First-principles data

We ran r2SCAN+rVV10 on ZrRu2O7 (space group P2/c) and found that its ρ is 6.31 g/cc, its formation energy with respect to competing phases is 25 meV atom⁻¹ and its cohesive energy (E_coh) is 5.80 eV/atom.
We ran r2SCAN on SnMoBa2As4 (space group #58) and found that its ρ is 5.02 g/cc, its formation energy with respect to competing phases is 171 meV atom⁻¹ and its cohesive energy (E_coh) is 3.72 eV/atom.
We ran r2SCAN on ZrLa2O5 (space group #55) (without spin polarization) and found that its ρ is 6.79 g/cc and its cohesive energy (E_coh) is 7.16 eV/atom.
When Cu2Ba2Se3 (space group #11) is calculated with r2SCAN, the ρ is 5.73 g/cc, the formation energy with respect to competing phases is 39 meV atom⁻¹ and the cohesive energy (E_coh) is 4.17 eV/atom.